DFT results

compound	symmetry	case	method	remark	result	measured
orthorhombic Zn3S2Se	Imm2	(100) slab, 7.7 Å thin film	DFT (LDA)	doubtful: it includes the strain energy of another functional's geometry	surface energy 0.58 J/m²	-
trigonal ordered GaP0.75As0.25	P3m1	Ge_As, on 1 of 4 sublattice sites	DFT-HSE06	-	calculated widest gap near the Fermi level 1.146 eV; calculated gap between filled and empty levels 0.000 eV	GaP0.75As0.25 (alloy, F-43m): band gap 2.12 eV (300 K, indirect, single-crystal epitaxial film, optical measurement)
hexagonal hafnium tungsten nitride (HfWN2)	P-6m2	-	DFT (LDA)	-	formation energy -1.31 eV per atom	-
monoclinic ruthenium nickel germanide (RuNiGe2)	P21	(100) slab, 9.5 Å thin film	PBE+rVV10L	-	density of states within about 0.2 eV of the Fermi level 0.558 states/eV per atom	-
rhombohedral lithium tantalum niobium oxide (Li2TaNbO6)	R-3	-	DFT-PBEsol	-	hole mass (harmonic mean over directions) 1.678 m_e; shear modulus (Hill average) 99.37 GPa; Young's modulus (Hill average) 243.6 GPa; elastic constant C11 269.9 GPa; elastic constant C12 51.66 GPa	-
rhombohedral intermetallic RhPt	R-3m	neutral V_Rh, 32-atom supercell, Pt-rich conditions	SevenNet-l3i5 (machine-learned potential)	-	formation energy 0.65 eV	-
rhombohedral barium nickel bismuth oxide (BaNi2Bi2O8)	R-3	-	MACE-MPA-0 (machine-learned potential)	doubtful: it relaxed to a cell whose proportions differ from the given one's by over 8%	volume 16.0 Å³ per atom	-
rhombohedral Al3NO3	R-3m	C_N, on 1 of 4 sublattice sites	PBE+D3(BJ)	doubtful	calculated widest gap near the Fermi level 2.120 eV	-
GaAl3N3P	P3m1	(11-20) surface, 8.3 Å film	revPBE	-	electron affinity 3.64 eV	-
rhombohedral chromium cobalt oxide (CrCo3O8)	R-3m	two-dimensional structure, 1 layer thick	DFT (LDA)	doubtful: differences from other cells or methods may come from unequal k-meshes, smearings or other settings	spin polarisation near the Fermi level -14.57 %	-
monoclinic Ge2Sn3SiN8	Pm	C_N (site 3 of 8), 6.25% C substitution	DFT (LDA)	-	net spin moment of the cell 1 μB; largest spin moment on one atom 0.721 μB	-
B1 AlN	-	(001) slab, 8.1 Å thin film	PET-OMat-S (machine-learned potential)	-	surface energy 1.29 J/m²	-